HSE06 hybrid DFT gives Pd6CuAuIn2 [P-1] (SL with (m, n) = (2, 2)) a density of states within about 0.4 eV of the Fermi level of 0.278 states/eV per atom.
DFT-LDA gives VW2Si3C6 [P3m1] a density of states within about 0.4 eV of the Fermi level of 0.420 states/eV per atom.
r2SCAN meta-GGA predicts that TaCoNiSi3 [R3m] has a density of states within about 0.4 eV of the Fermi level of 0.221 states/eV per atom.
DFT (PBEsol) gives V4InGaC2 [P-3m1] (SL with (m, n) = (2, 2)) a density of states within about 0.4 eV of the Fermi level of 0.604 states/eV per atom.
MS-B86bl predicts that CrFePt6 [P4/mmm] (SL with (m, n) = (1, 1)) has a density of states within about 0.4 eV of the Fermi level of 0.945 states/eV per atom, a spin polarisation near the Fermi level of 21.66 % and a largest spin moment on one atom of 3.460 μB.
DFT (PBEsol) gives VRh [Cmmm] a density of states within about 0.4 eV of the Fermi level of 0.908 states/eV per atom.
r2SCAN meta-GGA predicts that LaNiGe2 [Cmcm] has a density of states within about 0.4 eV of the Fermi level of 0.416 states/eV per atom.
OFR2 gives Nb3Te [Pm-3n] a density of states within about 0.4 eV of the Fermi level of 0.523 states/eV per atom.
DFT (PBEsol) gives SrCaGe2N2 [P21/m] (2 + 2 superlattice) a density of states within about 0.4 eV of the Fermi level of 0.186 states/eV per atom, a shear modulus (Hill average) of 47.73 GPa, a Young's modulus (Hill average) of 119.4 GPa, a Poisson's ratio (Hill average) of 0.251, a longitudinal speed of sound in a polycrystal of 5.381 km/s and a transverse speed of sound in a polycrystal of 3.102 km/s.
DFT (PBEsol) predicts that AgCu [Cmmm] has a density of states within about 0.4 eV of the Fermi level of 0.285 states/eV per atom.
r2SCAN meta-GGA gives ZrVPt4Ga2 [P-6m2] (SL with (m, n) = (1, 1)) a density of states within about 0.4 eV of the Fermi level of 0.463 states/eV per atom, a shear modulus (Hill average) of 48.06 GPa, a Young's modulus (Hill average) of 133.6 GPa, a highest zone-centre vibration of the computed cell of 233.5 cm⁻¹, a Poisson's ratio (Hill average) of 0.390 and a longitudinal speed of sound in a polycrystal of 4.443 km/s.
MGGAC predicts that Sc3C [R-3m] has a density of states within about 0.4 eV of the Fermi level of 0.913 states/eV per atom.